DFT results

When YZrZn3 (Cmcm) is calculated with r2SCAN, the elastic constant (C11) is 115 GPa, the elastic constant (C12) is 58.2 GPa, the elastic constant (C13) is 65.9 GPa, the elastic constant (C22) is 167 GPa, the elastic constant (C23) is 55.4 GPa and the elastic constant (C33) is 169 GPa. When C₁₆H₁₂FNO₂S (P-1) is calculated with r²SCAN+rVV10, the electrons per atom (filled shells, C 2p) is 2.8, the band centre from the valence band top (filled shells, C 2p) is -4.64 eV, the electrons per atom (filled shells, H 1s) is 0.7, the band centre from the valence band top (filled shells, H 1s) is -5.83 eV, the electrons per atom (filled shells, O 2p) is 4.7 and the band centre from the valence band top (filled shells, O 2p) is -4.43 eV.